DFT results

Task: estimate the r2SCAN+rVV10 result for Rb2SbBr5 (I4mm).
Answer: electron density of states mass 1.2 m_e, effective density of conduction states at 300 K 3.3e+19 per cm³, distance to the next conduction band 0.71 eV, hole mass 1.8 m_e, hole density of states mass 4.7 m_e and effective density of valence states at 300 K 2.6e+20 per cm³

Q: What does r2SCAN+rVV10 give for CsCaGaS3 (Cmcm, no. 63)?
A: The electron density of states mass is 0.53 m_e, the effective density of conduction states at 300 K is 9.7e+18 per cm³, the distance to the next conduction band is 0.30 eV, the hole mass is 1.3 m_e, the hole density of states mass is 4.3 m_e and the effective density of valence states at 300 K is 2.3e+20 per cm³.

Task: estimate the r2SCAN+rVV10 result for C5H2Br2S3 (P21/c).
Answer: electron density of states mass 2.2 m_e, effective density of conduction states at 300 K 8.1e+19 per cm³, distance to the next conduction band 0.11 eV, hole mass 6.9 m_e, hole density of states mass 9.2 m_e and effective density of valence states at 300 K 7.1e+20 per cm³

Q: What does r²SCAN give for Na2Y2SnS6 (C2/m, no. 12)?
A: The electron density of states mass is 1.7 m_e, the effective density of conduction states at 300 K is 5.5e+19 per cm³, the distance to the next conduction band is 1.64 eV, the hole mass is 1.5 m_e, the hole density of states mass is 2.9 m_e and the effective density of valence states at 300 K is 1.2e+20 per cm³.

Task: estimate the r2SCAN+rVV10 result for RbPu2Cl7 (Cmmm, no. 65).
Answer: electron density of states mass 7.1 m_e, effective density of conduction states at 300 K 4.7e+20 per cm³, distance to the next conduction band of its spin 0.04 eV, hole density of states mass 22 m_e, effective density of valence states at 300 K 2.5e+21 per cm³ and distance to the next valence band of its spin 0.00 eV

Task: estimate the r²SCAN result for Rb3InSi5O12(OH)2 (Cc).
Answer: electron density of states mass 0.48 m_e, effective density of conduction states at 300 K 8.3e+18 per cm³, distance to the next conduction band 0.85 eV, hole mass 20 m_e, hole density of states mass 13 m_e and effective density of valence states at 300 K 1.1e+21 per cm³

Task: estimate the r²SCAN result for Ag3O2(CO3)2 (P21/c, no. 14).
Answer: electron density of states mass 7.9 m_e, effective density of conduction states at 300 K 5.5e+20 per cm³, distance to the next conduction band of its spin 0.00 eV, hole mass 2.9 m_e, hole density of states mass 3.0 m_e and effective density of valence states at 300 K 1.3e+20 per cm³

Q: What does r2SCAN+rVV10 give for YMnInTe3 (P21/m, no. 11)?
A: The electron density of states mass is 1.2 m_e, the effective density of conduction states at 300 K is 3.3e+19 per cm³, the distance to the next conduction band of its spin is 0.04 eV, the hole mass is 0.39 m_e, the hole density of states mass is 0.62 m_e and the effective density of valence states at 300 K is 1.2e+19 per cm³.

Q: What does r2SCAN+U+rVV10 give for Rb3PbCr2Br9 (Cm)?
A: The electron density of states mass is 1.2 m_e, the effective density of conduction states at 300 K is 3.2e+19 per cm³, the distance to the next conduction band of its spin is 0.71 eV, the distance to the conduction bottom of the other spin is 1.97 eV, the hole mass is 1.3 m_e and the hole density of states mass is 1.7 m_e.

Task: estimate the r²SCAN result for RaGdF5 (C2/c, no. 15).
Answer: electron density of states mass 32 m_e, effective density of conduction states at 300 K 4.5e+21 per cm³, distance to the next conduction band of its spin 0.00 eV, distance to the conduction bottom of the other spin 1.00 eV, hole mass 16 m_e and hole density of states mass 9.4 m_e

Task: estimate the r2SCAN+rVV10 result for RbLiTlCl3 (P21/m, no. 11).
Answer: electron density of states mass 1.4 m_e, effective density of conduction states at 300 K 4e+19 per cm³, distance to the next conduction band 0.78 eV, hole mass 8.9 m_e, hole density of states mass 10 m_e and effective density of valence states at 300 K 8.5e+20 per cm³

Q: What does r²SCAN give for PtS2 (Pnma)?
A: The electron density of states mass is 1.9 m_e, the effective density of conduction states at 300 K is 6.5e+19 per cm³, the distance to the next conduction band is 0.25 eV, the hole mass is 1.2 m_e, the hole density of states mass is 3.5 m_e and the effective density of valence states at 300 K is 1.7e+20 per cm³.

Q: What does r²SCAN give for Ca3ZnAl4O10 (Pca21, no. 29)?
A: The electron density of states mass is 0.45 m_e, the effective density of conduction states at 300 K is 7.6e+18 per cm³, the distance to the next conduction band is 0.47 eV, the hole mass is 7.8 m_e, the hole density of states mass is 11 m_e and the effective density of valence states at 300 K is 8.8e+20 per cm³.

Q: What does r²SCAN give for Sr2NiN2 (I4/mmm)?
A: The electron density of states mass is 8.7 m_e, the effective density of conduction states at 300 K is 6.4e+20 per cm³, the distance to the next conduction band of its spin is 0.16 eV, the hole mass is 5.8 m_e, the hole density of states mass is 7.7 m_e and the effective density of valence states at 300 K is 5.3e+20 per cm³.

Task: estimate the r²SCAN result for Zn2Sn3O8 (P63mc, no. 186).
Answer: electron density of states mass 0.25 m_e, effective density of conduction states at 300 K 3.1e+18 per cm³, distance to the next conduction band 2.00 eV, hole mass 8.7 m_e, hole density of states mass 21 m_e and effective density of valence states at 300 K 2.3e+21 per cm³

Task: estimate the r2SCAN+rVV10 result for LiPbInCl6 (P-31c, no. 163).
Answer: electron density of states mass 2.4 m_e, effective density of conduction states at 300 K 9.3e+19 per cm³, distance to the next conduction band 0.22 eV, hole mass 1.2 m_e, hole density of states mass 2.0 m_e and effective density of valence states at 300 K 7.1e+19 per cm³

Q: What does r2SCAN+U+rVV10 give for KMnCrCl5 (C2/c, no. 15)?
A: The electron density of states mass is 3.4 m_e, the effective density of conduction states at 300 K is 1.6e+20 per cm³, the distance to the next conduction band of its spin is 0.56 eV, the distance to the conduction bottom of the other spin is 1.86 eV, the hole mass is 15 m_e and the hole density of states mass is 9.6 m_e.

Task: estimate the r2SCAN+rVV10 result for FrAgThS3 (Cmcm).
Answer: electron density of states mass 1.6 m_e, effective density of conduction states at 300 K 5.3e+19 per cm³, distance to the next conduction band 0.00 eV, hole mass 1.3 m_e, hole density of states mass 2.2 m_e and effective density of valence states at 300 K 8e+19 per cm³

Task: estimate the r²SCAN result for Ba4Nd2Cu2O9 (P-4n2, no. 118).
Answer: electron density of states mass 9.0 m_e, effective density of conduction states at 300 K 6.7e+20 per cm³, distance to the next conduction band of its spin 0.00 eV, hole mass 1.1 m_e, hole density of states mass 5.7 m_e and effective density of valence states at 300 K 3.4e+20 per cm³

Task: estimate the r2SCAN+rVV10 result for Li2AgThCl8 (P-1, no. 2).
Answer: electron density of states mass 11 m_e, effective density of conduction states at 300 K 9.2e+20 per cm³, distance to the next conduction band of its spin 3.49 eV, hole mass 5.0 m_e, hole density of states mass 8.3 m_e and effective density of valence states at 300 K 6e+20 per cm³

Task: estimate the r2SCAN+rVV10 result for Rb4Pa3PuS12 (Im-3m).
Answer: electron density of states mass 13 m_e, effective density of conduction states at 300 K 1.2e+21 per cm³, distance to the next conduction band of its spin 0.00 eV, hole mass 0.73 m_e, hole density of states mass 3.3 m_e and effective density of valence states at 300 K 1.5e+20 per cm³

Q: What does r²SCAN give for In3GaF6 (Fm-3m)?
A: The electron density of states mass is 1.8 m_e, the effective density of conduction states at 300 K is 5.9e+19 per cm³, the distance to the next conduction band is 0.89 eV, the hole mass is 7.8 m_e, the hole density of states mass is 15 m_e and the effective density of valence states at 300 K is 1.5e+21 per cm³.

Task: estimate the r2SCAN+rVV10 result for CsAs2Se3 (Pnma).
Answer: electron density of states mass 0.59 m_e, effective density of conduction states at 300 K 1.1e+19 per cm³, distance to the next conduction band 0.00 eV, hole mass 1.5 m_e, hole density of states mass 3.8 m_e and effective density of valence states at 300 K 1.9e+20 per cm³

Task: estimate the r2SCAN+rVV10 result for Ba4In2Te2Se5 (P4/mbm, no. 127).
Answer: electron density of states mass 6.5 m_e, effective density of conduction states at 300 K 4.2e+20 per cm³, distance to the next conduction band 0.00 eV, hole mass 1.3 m_e, hole density of states mass 4.7 m_e and effective density of valence states at 300 K 2.6e+20 per cm³